Calculated properties

Calculations on the vapor-phase conversion of GeH₃Cl and AlH₃ into GeH₄ and AlH₂Cl by exchange of ligands with ωB97M-V//ωB97X-D3(BJ) yield an Eckart κ(T) for the highest transition state at T = 100 °C of 1, an Eckart κ(T) for the highest transition state at T = 200 °C of 1, an Eckart κ(T) for the highest transition state at T = 300 °C of 1 and an Eckart κ(T) for the highest transition state at T = 400 °C of 1.
Calculations on the vapor-phase conversion of BCl₂CH₃ and Al(CH₃)₃ into BCl(CH₃)₂ and Al(CH₃)₂Cl by exchange of ligands with ωB97M-V//ωB97X-D3(BJ) yield an Eckart κ(T) for the highest transition state at T = 100 °C of 1, an Eckart κ(T) for the highest transition state at T = 200 °C of 1, an Eckart κ(T) for the highest transition state at T = 300 °C of 1 and an Eckart κ(T) for the highest transition state at T = 400 °C of 1.
Calculations on the gas-phase proton-transfer reaction Sn(CH₃)₄ + HI → Sn(CH₃)₃I + CH₄ with ωB97M-V//ωB97X-D3(BJ) yield an Eckart κ(T) for the highest transition state at T = 100 °C of 2.5, an Eckart κ(T) for the highest transition state at T = 200 °C of 1.7, an Eckart κ(T) for the highest transition state at T = 300 °C of 1.4 and an Eckart κ(T) for the highest transition state at T = 400 °C of 1.3.
Calculations on the gas-phase protolysis Rh(EtCp)(cod) + CH3OH → Rh(CH3O)(cod) + EtCpH (EtCpH: 1-ethylcyclopentadiene, cod: 1,5-cyclooctadiene) with ωB97M-V//ωB97X-D3(BJ) yield an Eckart κ(T) for the highest transition state at T = 100 °C of 1, an Eckart κ(T) for the highest transition state at T = 200 °C of 1, an Eckart κ(T) for the highest transition state at T = 300 °C of 1 and an Eckart κ(T) for the highest transition state at T = 400 °C of 1.
With ωB97M-V//ωB97X-D3(BJ), we obtain for the gas-phase silylation reaction NbCl₅ + Si₂Cl₆ → Nb(SiCl₃)Cl₄ + SiCl₄ an Eckart κ(T) for the highest transition state at T = 100 °C of 1, an Eckart κ(T) for the highest transition state at T = 200 °C of 1, an Eckart κ(T) for the highest transition state at T = 300 °C of 1 and an Eckart κ(T) for the highest transition state at T = 400 °C of 1.
With ωB97M-V//ωB97X-D3(BJ), we obtain for the protonolysis reaction AlH(CH₃)₂ + (CH₃)₃CNH₂ → Al((CH₃)₃CNH)(CH₃)₂ + H₂ in the gas phase an Eckart κ(T) for the highest transition state at T = 100 °C of 1.4, an Eckart κ(T) for the highest transition state at T = 200 °C of 1.3, an Eckart κ(T) for the highest transition state at T = 300 °C of 1.2 and an Eckart κ(T) for the highest transition state at T = 400 °C of 1.1.
Calculations on the gas-phase ligand exchange Ga(CH3)3 + SiCl(CH3)3 → Ga(CH3)2Cl + Si(CH3)4 with ωB97M-V//ωB97X-D3(BJ) yield an Eckart κ(T) for the highest transition state at T = 100 °C of 1, an Eckart κ(T) for the highest transition state at T = 200 °C of 1, an Eckart κ(T) for the highest transition state at T = 300 °C of 1 and an Eckart κ(T) for the highest transition state at T = 400 °C of 1.
Calculations on the protonolysis reaction RhCl₃ + HN(CH₃)₂ → Rh(N(CH₃)₂)Cl₂ + HCl in the gas phase with ωB97M-V//ωB97X-D3(BJ) yield an Eckart tunneling correction factor for the highest transition state on the singlet pathway at 100 °C of 1, an Eckart tunneling correction factor for the highest transition state on the singlet pathway at 200 °C of 1, an Eckart tunneling correction factor for the highest transition state on the singlet pathway at 300 °C of 1 and an Eckart tunneling correction factor for the highest transition state on the singlet pathway at 400 °C of 1.
Calculations on the gas-phase reaction Mo(cyclo[CH2CHCHCHCHCHCH])(CO)2 + Si(OH)3(Si(OH)3) → Mo(cyclo[CH2CHCHCHCHCHCH])(Si(OH)3)2(CO)2 (second reactant: a molecular model of an oxygen vacancy, which is an Si-Si bond; surface modeled: silica) with ωB97M-V//ωB97X-D3(BJ) (remark: another of the model's groups binds in the highest saddle, which may lie too low) yield an Eckart κ(T) for the highest transition state at T = 100 °C of 1, an Eckart κ(T) for the highest transition state at T = 200 °C of 1, an Eckart κ(T) for the highest transition state at T = 300 °C of 1 and an Eckart κ(T) for the highest transition state at T = 400 °C of 1.
With ωB97M-V//ωB97X-D3(BJ), we obtain for the gas-phase protolysis Ti(NH2)2Cl2 + NH3 → Ti(NH2)3Cl + HCl an Eckart κ(T) for the highest transition state at T = 100 °C of 1, an Eckart κ(T) for the highest transition state at T = 200 °C of 1, an Eckart κ(T) for the highest transition state at T = 300 °C of 1 and an Eckart κ(T) for the highest transition state at T = 400 °C of 1.
With ωB97M-V//ωB97X-D3(BJ), we obtain for the gas-phase protolysis Ti(CH3)Cl3 + (CH3)3CNH2 → Ti((CH3)3CNH)(CH3)Cl2 + HCl an Eckart κ(T) for the highest transition state at T = 100 °C of 1.3, an Eckart κ(T) for the highest transition state at T = 200 °C of 1.2, an Eckart κ(T) for the highest transition state at T = 300 °C of 1.1 and an Eckart κ(T) for the highest transition state at T = 400 °C of 1.1.
Calculations on the gas-phase ligand exchange Pt(CH₃)₂(cod) + TiCl₄ → Pt(CH₃)(cod)Cl + Ti(CH₃)Cl₃ (cod: 1,5-cyclooctadiene) with ωB97M-V//ωB97X-D3(BJ) yield an Eckart κ(T) for the highest transition state at T = 100 °C of 1, an Eckart κ(T) for the highest transition state at T = 200 °C of 1, an Eckart κ(T) for the highest transition state at T = 300 °C of 1 and an Eckart κ(T) for the highest transition state at T = 400 °C of 1.